rigid-ion Morse (force field) run on SiGeO4 (space group I41md), +2% uniaxial strain parallel to [001] finished: volume = 9 Å³ per atom
vdW-DF-cx run on GaAl2As3 (space group P3m1) finished: calculated direct band gap = 1.107 eV
PBE run on CoPt2NiSi4 (space group Pm), -1% uniaxial strain parallel to [001] finished: calculated VBM–CBM gap = 0.0 eV
PBE+D3(BJ) run on 1T-PtSe2 (space group P-3m1) finished: compression modulus = 72 GPa
PBE+D3(BJ) run on half-Heusler MgAuSn finished: single-crystal elastic constant C44 = 22.01 GPa, Voigt-Reuss-Hill Poisson ratio ν_VRH = 0.358, longitudinal wave velocity of the polycrystalline aggregate = 3.532 km/s, transverse wave speed c_T in a polycrystalline solid = 1.660 km/s, Debye temperature from elastic constants = 197.1 K
PET-MAD-S 1.6 (machine-learned potential) run on CdHgAsF (space group R3m) finished: single-crystal elastic constant C11 = 49.48 GPa, single-crystal elastic constant C12 = 63.65 GPa, single-crystal elastic constant C13 = 17.33 GPa, single-crystal elastic constant C33 = 38.27 GPa, single-crystal elastic constant C44 = 11.43 GPa
PBE run on MoCrB4 (space group P6/mmm) finished: cell length a = 3.021 angstrom, c = 6.305 angstrom, crystallographic density D_x = 6.370 g/cm3, mean NN distance = 1.947 angstrom, minimum first-shell distance around Cr = 2.294 angstrom, distance from Cr to its farthest first-shell neighbor = 2.294 angstrom
PBEsol run on CaPb2Zr3O9 (space group P4mm), ε_biax = -1.5% in the (001) plane, all other strains zero finished: mean NN distance = 2.101 angstrom, minimum first-shell distance around Ca = 2.384 angstrom, distance from Ca to its farthest first-shell neighbor = 2.384 angstrom
LDA run on W2Ag (space group P-3m1) finished: formation energy = 0.5 eV atom⁻¹
LDA run on GaAlO3 (space group R3c), ε_biax = +1% in the (0001) plane, all other strains zero (remark: doubtful) finished: E_strained − E_unstrained = 3.137 meV/atom
LDA run on Sn2HfGeSi2N8 (space group Pm), (001) biaxial strain, ε = +1.6% finished: CBM effective mass = 0.32 m_e
PBEsol run on GaAlN2 (space group P3m1), +2% biaxial strain in the (0001) plane, other dimensions held finished: E_strained − E_unstrained = 12.41 meV/atom, average in-plane stress (tensile positive) = 9.054 GPa
WC run on Fe3O4 (space group F-43m) finished: density of states N(E) averaged over approximately E_F ± 0.4 eV = 0.673 states/eV per atom, spin polarization around the Fermi energy = -41.50 %, maximum atom-resolved spin moment = 3.454 μ_B; vs measured: Fe3O4 (Fd-3m): ordered moment = 3.6 μB (single crystal, for Fe, 298 K, B (octahedral) site, possibly 1.2% Ti, room temperature uncertain)
PBE run on rock-salt CaSe (space group Fm-3m) finished: static dielectric constant ε_0 = 13; vs measured: static permittivity = 7.8
SCAN run on ZrW2Mo (space group P2/m) finished: density of states N(E) averaged over approximately E_F ± 0.2 eV = 0.771 states/eV per atom, average band velocity magnitude at E_F = 4.970 10⁵ m/s
PBE run on Cu2InScO4 (space group P2/m) finished: CBM effective mass = 0.64 m_e
PBE run on LuNi2B2C (space group I4/mmm), P = 6 GPa finished: ΔV/V_0 = -2.917 %
PBE run on Fe12Ni8B6Sn3 (space group Fm-3m) finished: volume = 11 Å³ per atom
GFN1-xTB (tight binding) run on InGaAlP3 (space group Cm), +1.6% biaxial strain in the (100) plane finished: volume = 24 Å³ per atom
PBEsol run on CrTiHfN3 (space group Imm2), ε_biax = +2% in the (001) plane, all other strains zero finished: density of states N(E) averaged over approximately E_F ± 0.2 eV = 0.355 states/eV per atom, spin polarization around the Fermi energy = -21.30 %, maximum atom-resolved spin moment = 2.071 μ_B, E_strained − E_unstrained = 14.79 meV/atom, average in-plane stress (tensile positive) = 11.87 GPa
PBE run on GaSe, two-dimensional (2D) nanosheet, uniaxial Δa/a_0 = -1%, with a the shortest lattice vector finished: lowest optical-branch frequency at the BZ center (negative for an imaginary mode) = 53.50 1/cm
RPBE run on Zn2SiGeP4 (space group Pc), (010) biaxial strain, ε = +1.2% finished: calculated direct band gap = 1.336 eV
PBE run on LiPt2InF8 (space group I422) (remark: doubtful) finished: hole eff. mass (directional harmonic avg.) = 4.667 m_e
revTPSS run on TaNbN2 (space group Cm), +1.2% uniaxial strain parallel to [001] finished: density of states N(E) averaged over approximately E_F ± 0.4 eV = 0.127 states/eV per atom
PBEsol run on InB2PAs2 (space group P3m1) finished: density of states N(E) averaged over approximately E_F ± 0.2 eV = 0.133 states/eV per atom
PBE run on TaSiC2 (space group P3m1) finished: compression modulus = 206 GPa
HSE06@PBE run on alpha-quartz BeF2 (space group P3121) finished: calculated VBM–CBM gap = 10.5 eV
r2SCAN+D3(BJ)-ATM run on RuSe2 (space group Pa-3) finished: compression modulus = 154 GPa
PET-MAD-S 1.6 (machine-learned potential) run on SnSiO4 (space group Cmmm), ε_biax = -1.5% in the (001) plane, all other strains zero (remark: without LO-TO splitting) finished: maximum zone-center phonon frequency (no LO-TO splitting) = 893 1/cm
GW (G0W0@PBEsol) run on CaMg2Bi2 (space group P-3m1), -0.5% uniaxial strain parallel to [1-100] finished: calculated VBM–CBM gap = 1.1 eV
PBE run on PtPdNi2Si4 (space group Pm), ε_biax = +2% in the (100) plane, all other strains zero finished: mean NN distance = 2.367 angstrom, minimum first-shell distance around Pt = 2.420 angstrom, distance from Pt to its farthest first-shell neighbor = 2.901 angstrom
CHGNet 0.3.0+D3(BJ) (machine-learned potential) run on Sc2AlN3 (space group P-3m1), +0.8% uniaxial strain parallel to [0001] finished: E_strained − E_unstrained = 0.588 meV/atom, σ (uniaxial, tension positive) = 2.379 GPa